Simulation summary

Calculations on AgS4Br (space group I41/a) with PET-OMat-S (machine-learned potential) (remark: doubtful: it relaxed to a cell whose proportions differ from the given one's by over 8%) yield a lowest ω_opt(Γ) (< 0 if imaginary) of -152.3 cm^-1.
Calculations on hcp hafnium metal with DFT-PBEsol yield a lowest ω_opt(Γ) (< 0 if imaginary) of 79.34 cm^-1.
With SevenNet-l3i5 (machine-learned potential), we obtain for a sheet of In2TeSe a lowest ω_opt(Γ) (< 0 if imaginary) of 26.81 cm^-1.
Calculations on Al2AsSb (space group R3m) (under biaxial strain of -1.5% in the (0001) plane) with MACE-MPA-0 (machine-learned potential) yield a lowest ω_opt(Γ) (< 0 if imaginary) of 61.44 cm^-1.
Calculations on cubic aluminum monophosphide (under biaxial strain of +1.5% in the (001) plane) with RPBE yield a lowest ω_opt(Γ) (< 0 if imaginary) of 410.4 cm^-1, a relative permittivity ε_r (electronic contribution, averaged over directions) of 8.051, an isotropically averaged refractive index n(λ → ∞) of 2.837 and a signed birefringence (n_ε − n_ω) of -0.026. Experimentally, unstrained AlP (F-43m) has an electronic permittivity of 7.5 (300 K). Experimentally, unstrained AlP (zincblende, F-43m) has a refractive index of 3 (at 500 nm).
Calculations on Ge3Si (space group P-4m2) (shear strain of +1.5% between the [100] and [001] directions) with DFT-PBEsol yield a lowest ω_opt(Γ) (< 0 if imaginary) of 81.33 cm^-1.
Calculations on In2GaPAs2 (space group P3m1) with DFT-PBE yield a lowest ω_opt(Γ) (< 0 if imaginary) of 30.44 cm^-1.
Calculations on a sheet of moly disulfide (MoS2) with MACE-MPA-0 (machine-learned potential) yield a lowest ω_opt(Γ) (< 0 if imaginary) of 253.9 cm^-1.
With PET-OMAD-S (machine-learned potential), we obtain for SnBiSbSe4 (space group I-4m2) a lowest ω_opt(Γ) (< 0 if imaginary) of -63.54 cm^-1.
Calculations on a sheet of gallium monosulfide (GaS) (uniaxial strain ε_yy = -0.5%, y in-plane and ⊥ shortest lattice vector) with RPBE yield a lowest ω_opt(Γ) (< 0 if imaginary) of 62.77 cm^-1.
Calculations on HfSSe (space group P3m1) (-1.5% uniaxial strain along [0001]) with MACE-MPA-0+D3(BJ) (machine-learned potential) yield a lowest ω_opt(Γ) (< 0 if imaginary) of 128.3 cm^-1.
Calculations on β-gallium sesquioxide with PET-OMat-S+D3(BJ) (machine-learned potential) yield a lowest ω_opt(Γ) (< 0 if imaginary) of 109.0 cm^-1.
With DFT-PBEsol, we obtain for YInN2 (space group R-3m) a lowest ω_opt(Γ) (< 0 if imaginary) of 108.2 cm^-1.
With DFT-PBE, we obtain for CuPt-ordered InGaP2 (under biaxial strain of -0.75% in the (0001) plane) a lowest ω_opt(Γ) (< 0 if imaginary) of 64.11 cm^-1.
Calculations on lanthanum metaborate (LaB3O6) (space group C2) with MACE-MPA-0 (machine-learned potential) yield a lowest ω_opt(Γ) (< 0 if imaginary) of 77.58 cm^-1.
Calculations on Pb2ZrSnO6 (space group Amm2) with MACE-MPA-0 (machine-learned potential) yield a lowest ω_opt(Γ) (< 0 if imaginary) of -73.35 cm^-1.
Calculations on bismuth antimonate (BiSbO4) (space group Cmmm) (at 4 GPa) with DFT-PBEsol yield a lowest ω_opt(Γ) (< 0 if imaginary) of 22.41 cm^-1.
Calculations on zinc blende indium monophosphide (space group F-43m) (-4.5% (001) biaxial strain, out-of-plane dimension fixed) with GFN1-xTB (tight binding) yield a lowest ω_opt(Γ) (< 0 if imaginary) of 387.8 cm^-1.
With PET-OMat-S (machine-learned potential), we obtain for AgIn (space group P-6m2) (under biaxial strain of +4.5% in the (0001) plane) a lowest ω_opt(Γ) (< 0 if imaginary) of 74.02 cm^-1.
Calculations on 2H-metallic silver with PET-MAD-S 1.6 (machine-learned potential) yield a lowest ω_opt(Γ) (< 0 if imaginary) of 66.91 cm^-1.
Calculations on bismuth tellurium chloride (BiTeCl) (space group P63mc) (under biaxial strain of +0.8% in the (0001) plane) with PBE+D3(BJ) yield a lowest ω_opt(Γ) (< 0 if imaginary) of 21.02 cm^-1.
Calculations on FePdB2 (space group I-4m2) with PET-OMat-S (machine-learned potential) yield a lowest ω_opt(Γ) (< 0 if imaginary) of 110.9 cm^-1.
With PET-OMat-S+D3(BJ) (machine-learned potential), we obtain for Cd4PTe2Br (space group Pmm2) a lowest ω_opt(Γ) (< 0 if imaginary) of 25.30 cm^-1.
Calculations on Sb2STe2 (space group R3m) (+1% (0001) biaxial strain, out-of-plane dimension fixed) with PBE+D3(BJ) yield a lowest ω_opt(Γ) (< 0 if imaginary) of 49.03 cm^-1.